DFT results

Q: What does DFT-PBEsol give for TiGeSiO6 (P2) (-3.6% uniaxial strain along [001]) (remark: doubtful)?
A: The electron effective mass is 3.10 electron masses.

Q: What does GFN1-xTB (tight binding) give for ordered Mo0.75W0.25S2 (Pmm2, No. 25) (+1.6% (010) biaxial strain) (remark: doubtful: it relaxed to a cell whose proportions differ from the given one's by over 8%)?
A: The electron effective mass is 0.79 electron masses.

Q: What does DFT (LDA) give for O6 Pb2 Ti1 Zr1 (Pmm2, No. 25) (-1.2% (010) biaxial strain) (remark: doubtful)?
A: The electron effective mass is 0.84 electron masses.

Task: estimate the DFT-PBE result for cubic Li3Sb.
Answer: electron effective mass 0.36 electron masses

Task: estimate the DFT-PBE result for a two-dimensional crystal of Hf2 S8 Ti1 Zr1.
Answer: electron effective mass 0.56 electron masses

Q: What does DFT-PBEsol give for Mo1 O9 W2 (Cmmm, No. 65) (-3% (010) biaxial strain) (remark: doubtful: the gap is so narrow that the bands may be inverted)?
A: The electron effective mass is 0.22 electron masses.

Task: estimate the DFT-PBEsol result for Li8 O3 S1 (P-42m, No. 111).
Answer: electron effective mass 0.46 electron masses

Task: estimate the DFT-PBE result for α-GaPO4 (P3121) (-0.75% biaxial strain in the (0001) plane) (remark: doubtful: the differences between the cells may be largely numerical noise or rounding).
Answer: electron effective mass 0.51 electron masses

Task: estimate the PW91 result for α-MgH2 (at 8 GPa).
Answer: electron effective mass 0.53 electron masses

Q: What does DFT (LDA) give for CsCdI2Br (C2)?
A: The electron effective mass is 0.37 electron masses.

Task: estimate the DFT-r2SCAN result for Pb2ZnSSe2 (I-4m2).
Answer: electron effective mass 0.53 electron masses

Q: What does GLLB-SC give for S2 Se4 Sn3 (R3, No. 146)?
A: The electron effective mass is 0.32 electron masses.

Task: estimate the DFT-PBE result for Hf1 O6 Pb2 Sn1 (I4/m, No. 87).
Answer: electron effective mass 0.32 electron masses

Q: What does DFT-PBEsol give for Ag1 Na3 S2 (Ibam, No. 72) (+0.5% (001) biaxial strain)?
A: The electron effective mass is 0.38 electron masses.

Task: estimate the DFT-r2SCAN result for a two-dimensional crystal of Ge1 Sb2 Se2 Te2 (-1% in-plane uniaxial strain perpendicular to the shortest lattice vector) (remark: doubtful: the k-points may have missed a band edge, or a crossing of bands).
Answer: electron effective mass 0.20 electron masses

Q: What does DFT (LDA) give for Mg5ZnO6 (C2/m) (-2.4% uniaxial strain along [100])?
A: The electron effective mass is 0.34 electron masses.